free pair of neutral scandium and tungsten atoms, lowest potential curve found, separated-atom asymptote set to zero; scalar-relativistic Hartree-Fock (remark: not checked against measurements); E_int at R = 0.3 Å 8782.9 eV; E_int at R = 0.35 Å 5862.4 eV; E_int at R = 0.4 Å 4014.5 eV; E_int at R = 0.45 Å 2804.6 eV; E_int at R = 0.5 Å 2010.3 eV; E_int at R = 0.6 Å 1105.7 eV
free pair of neutral yttrium and iodine atoms, lowest potential curve found, separated-atom asymptote set to zero; scalar-relativistic ωB97M-V (remark: not checked against measurements); E_int at R = 1.4 Å 61.38 eV; E_int at R = 1.5 Å 43.35 eV; E_int at R = 1.6 Å 29.71 eV; E_int at R = 1.8 Å 12.40 eV; E_int at R = 2 Å 3.594 eV; E_int at R = 2.2 Å -0.830 eV
free pair of neutral rubidium and tellurium atoms, lowest potential curve found, separated-atom asymptote set to zero; scalar-relativistic Hartree-Fock (remark: not checked against measurements); E_int at R = 1.3 Å 83.82 eV; E_int at R = 1.4 Å 59.03 eV; E_int at R = 1.5 Å 41.75 eV; E_int at R = 1.6 Å 29.77 eV; E_int at R = 1.8 Å 15.69 eV; E_int at R = 2 Å 8.301 eV
free pair of neutral yttrium and thallium atoms, lowest potential curve found, separated-atom asymptote set to zero; scalar-relativistic PBE0 (remark: not checked against measurements; lacks spin-orbit coupling, which matters here); E_int at R = 1.8 Å 12.43 eV; E_int at R = 2 Å 5.513 eV; E_int at R = 2.2 Å 2.042 eV; E_int at R = 2.4 Å 0.110 eV; E_int at R = 2.6 Å -0.829 eV
free pair of neutral selenium and tantalum atoms, lowest potential curve found, separated-atom asymptote set to zero; scalar-relativistic ωB97M-V (remark: not checked against measurements); E_int at R = 0.8 Å 500.3 eV; E_int at R = 0.9 Å 307.8 eV
free pair of neutral silicon and nickel atoms, lowest potential curve found, separated-atom asymptote set to zero; scalar-relativistic PBE0 (remark: not checked against measurements); E_int at R = 1.1 Å 30.93 eV; E_int at R = 1.2 Å 18.56 eV; E_int at R = 1.3 Å 10.84 eV; E_int at R = 1.4 Å 5.679 eV; E_int at R = 1.5 Å 2.310 eV; E_int at R = 1.6 Å 0.165 eV
free pair of neutral tin and bismuth atoms, lowest potential curve found, separated-atom asymptote set to zero; scalar-relativistic ωB97M-V (remark: not checked against measurements); E_int at R = 0.9 Å 579.1 eV; E_int at R = 1 Å 367.7 eV; E_int at R = 1.1 Å 234.8 eV
free pair of neutral magnesium and tellurium atoms, lowest potential curve found, separated-atom asymptote set to zero; scalar-relativistic PBE0 (remark: not checked against measurements); E_int at R = 1.2 Å 46.63 eV; E_int at R = 1.3 Å 31.95 eV; E_int at R = 1.4 Å 22.01 eV; E_int at R = 1.5 Å 15.01 eV; E_int at R = 1.6 Å 9.942 eV; E_int at R = 1.8 Å 3.557 eV
free pair of neutral beryllium and manganese atoms, lowest potential curve found, separated-atom asymptote set to zero; scalar-relativistic r2SCAN (remark: not checked against measurements); E_int at R = 1.4 Å 3.271 eV; E_int at R = 1.5 Å 2.141 eV; E_int at R = 1.6 Å 1.371 eV; E_int at R = 1.8 Å 0.491 eV; E_int at R = 2 Å -0.197 eV; E_int at R = 2.2 Å -0.395 eV
free pair of neutral sulfur and scandium atoms, lowest potential curve found, separated-atom asymptote set to zero; scalar-relativistic r2SCAN (remark: not checked against measurements); E_int at R = 1.6 Å 1.244 eV; E_int at R = 1.8 Å -3.420 eV; E_int at R = 2 Å -5.131 eV
an isolated pair of neutral Se and I atoms, lowest electronic state found, relative to the separate atoms; scalar-relativistic PBE0 (remark: not checked against measurements); E_int at R = 0.7 Å 890.4 eV; E_int at R = 0.8 Å 541.8 eV; E_int at R = 0.9 Å 335.5 eV; E_int at R = 1 Å 215.1 eV; E_int at R = 1.1 Å 142.3 eV; E_int at R = 1.2 Å 95.73 eV
free pair of neutral yttrium and tin atoms, lowest potential curve found, separated-atom asymptote set to zero; scalar-relativistic Hartree-Fock (remark: not checked against measurements); E_int at R = 2.2 Å 2.758 eV; E_int at R = 2.4 Å 0.506 eV; E_int at R = 2.6 Å -0.741 eV
free pair of neutral germanium and zirconium atoms, lowest potential curve found, separated-atom asymptote set to zero; scalar-relativistic MP2 (remark: not checked against measurements); E_int at R = 0.4 Å 3823.8 eV; E_int at R = 0.45 Å 2732.1 eV; E_int at R = 0.5 Å 2020.2 eV; E_int at R = 0.6 Å 1092.9 eV; E_int at R = 0.7 Å 609.1 eV; E_int at R = 0.8 Å 364.2 eV
free pair of neutral aluminum and rubidium atoms, lowest potential curve found, separated-atom asymptote set to zero; scalar-relativistic MP2 (remark: not checked against measurements); E_int at R = 0.25 Å 5682.0 eV; E_int at R = 0.3 Å 3701.5 eV; E_int at R = 0.35 Å 2527.4 eV; E_int at R = 0.4 Å 1804.4 eV; E_int at R = 0.45 Å 1336.0 eV; E_int at R = 0.5 Å 1008.5 eV
free pair of neutral tin and thallium atoms, lowest potential curve found, separated-atom asymptote set to zero; scalar-relativistic r2SCAN (remark: not checked against measurements); E_int at R = 0.4 Å 8776.3 eV; E_int at R = 0.45 Å 6144.0 eV; E_int at R = 0.5 Å 4455.9 eV; E_int at R = 0.6 Å 2510.6 eV; E_int at R = 0.7 Å 1457.1 eV; E_int at R = 0.8 Å 872.6 eV
an isolated pair of neutral H and F atoms, lowest electronic state found, relative to the separate atoms; scalar-relativistic PBE0 (remark: not checked against measurements); E_int at R = 0.6 Å 1.696 eV; E_int at R = 0.7 Å -3.315 eV; E_int at R = 0.8 Å -5.344 eV
free pair of neutral antimony and cesium atoms, lowest potential curve found, separated-atom asymptote set to zero; scalar-relativistic r2SCAN (remark: not checked against measurements); E_int at R = 0.8 Å 790.9 eV; E_int at R = 0.9 Å 507.2 eV; E_int at R = 1 Å 328.3 eV; E_int at R = 1.1 Å 218.2 eV; E_int at R = 1.2 Å 149.1 eV; E_int at R = 1.3 Å 104.0 eV
free pair of neutral magnesium and niobium atoms, lowest potential curve found, separated-atom asymptote set to zero; scalar-relativistic LDA (remark: not checked against measurements); E_int at R = 0.5 Å 990.9 eV; E_int at R = 0.6 Å 548.4 eV; E_int at R = 0.7 Å 324.8 eV; E_int at R = 0.8 Å 207.2 eV; E_int at R = 0.9 Å 139.0 eV; E_int at R = 1 Å 94.76 eV
free pair of neutral antimony and gold atoms, lowest potential curve found, separated-atom asymptote set to zero; scalar-relativistic r2SCAN (remark: not checked against measurements); E_int at R = 1.5 Å 35.25 eV; E_int at R = 1.6 Å 21.53 eV; E_int at R = 1.8 Å 6.767 eV; E_int at R = 2 Å 0.593 eV; E_int at R = 2.2 Å -1.795 eV; E_int at R = 2.4 Å -2.506 eV
an isolated pair of neutral F and Rb atoms, lowest electronic state found, relative to the separate atoms; scalar-relativistic r2SCAN (remark: not checked against measurements); E_int at R = 0.15 Å 11003.4 eV; E_int at R = 0.2 Å 6430.3 eV; E_int at R = 0.25 Å 4099.2 eV; E_int at R = 0.3 Å 2698.6 eV; E_int at R = 0.35 Å 1837.9 eV; E_int at R = 0.4 Å 1293.2 eV
free pair of neutral beryllium and tantalum atoms, lowest potential curve found, separated-atom asymptote set to zero; scalar-relativistic r2SCAN (remark: not checked against measurements); E_int at R = 0.45 Å 640.9 eV; E_int at R = 0.5 Å 467.2 eV; E_int at R = 0.6 Å 263.4 eV
free pair of neutral boron and phosphorus atoms, lowest potential curve found, separated-atom asymptote set to zero; scalar-relativistic CCSD(T) (remark: not checked against measurements); E_int at R = 1.4 Å -0.881 eV; E_int at R = 1.5 Å -1.906 eV
an isolated pair of neutral Mn and Ir atoms, lowest electronic state found, relative to the separate atoms; scalar-relativistic LDA (remark: not checked against measurements); E_int at R = 0.3 Å 10545.6 eV; E_int at R = 0.35 Å 6994.4 eV; E_int at R = 0.4 Å 4738.5 eV; E_int at R = 0.45 Å 3309.3 eV; E_int at R = 0.5 Å 2376.8 eV; E_int at R = 0.6 Å 1287.2 eV
free pair of neutral argon and tantalum atoms, lowest potential curve found, separated-atom asymptote set to zero; scalar-relativistic MP2 (remark: not checked against measurements); E_int at R = 0.4 Å 3518.3 eV; E_int at R = 0.45 Å 2468.9 eV; E_int at R = 0.5 Å 1765.4 eV; E_int at R = 0.6 Å 968.3 eV; E_int at R = 0.7 Å 572.9 eV; E_int at R = 0.8 Å 350.4 eV
free pair of neutral argon and zirconium atoms, lowest potential curve found, separated-atom asymptote set to zero; scalar-relativistic CCSD(T) (remark: not checked against measurements); E_int at R = 0.35 Å 3602.7 eV; E_int at R = 0.4 Å 2551.5 eV; E_int at R = 0.45 Å 1812.2 eV; E_int at R = 0.5 Å 1325.9 eV; E_int at R = 0.6 Å 772.9 eV; E_int at R = 0.7 Å 484.8 eV
an isolated pair of neutral Mg and Lu atoms, lowest electronic state found, relative to the separate atoms; scalar-relativistic LDA (remark: not checked against measurements); E_int at R = 1.2 Å 46.88 eV; E_int at R = 1.3 Å 32.03 eV; E_int at R = 1.4 Å 22.06 eV; E_int at R = 1.5 Å 15.51 eV; E_int at R = 1.6 Å 11.13 eV; E_int at R = 1.8 Å 5.970 eV
free pair of neutral copper and tungsten atoms, lowest potential curve found, separated-atom asymptote set to zero; scalar-relativistic MP2 (remark: not checked against measurements; lacks spin-orbit coupling, which matters here); E_int at R = 1.1 Å 87.71 eV; E_int at R = 1.2 Å 53.25 eV; E_int at R = 1.3 Å 32.36 eV; E_int at R = 1.4 Å 19.68 eV; E_int at R = 1.5 Å 11.82 eV; E_int at R = 1.6 Å 6.784 eV
free pair of neutral beryllium and argon atoms, lowest potential curve found, separated-atom asymptote set to zero; scalar-relativistic ωB97M-V (remark: not checked against measurements); E_int at R = 3.5 Å 0.011 eV
free pair of neutral lutetium and iridium atoms, lowest potential curve found, separated-atom asymptote set to zero; scalar-relativistic CCSD(T) (remark: not checked against measurements; lacks spin-orbit coupling, which matters here); E_int at R = 1.1 Å 159.2 eV; E_int at R = 1.6 Å 7.868 eV; E_int at R = 1.8 Å -1.288 eV; E_int at R = 2 Å -4.382 eV
free pair of neutral hydrogen and silver atoms, lowest potential curve found, separated-atom asymptote set to zero; scalar-relativistic CCSD(T) (remark: not checked against measurements); E_int at R = 0.6 Å 56.17 eV; E_int at R = 0.7 Å 30.78 eV; E_int at R = 0.8 Å 16.90 eV; E_int at R = 0.9 Å 8.924 eV; E_int at R = 1 Å 4.170 eV; E_int at R = 1.1 Å 1.285 eV
free pair of neutral iron and cesium atoms, lowest potential curve found, separated-atom asymptote set to zero; scalar-relativistic LDA (remark: not checked against measurements); E_int at R = 0.3 Å 8754.3 eV; E_int at R = 0.35 Å 5899.6 eV; E_int at R = 0.4 Å 4134.7 eV; E_int at R = 0.45 Å 2951.9 eV; E_int at R = 0.5 Å 2105.7 eV; E_int at R = 0.6 Å 1133.0 eV
free pair of neutral carbon and ruthenium atoms, lowest potential curve found, separated-atom asymptote set to zero; scalar-relativistic LDA (remark: not checked against measurements); E_int at R = 1 Å 22.63 eV; E_int at R = 1.1 Å 8.199 eV; E_int at R = 1.2 Å -0.043 eV; E_int at R = 1.3 Å -4.686 eV; E_int at R = 1.4 Å -7.145 eV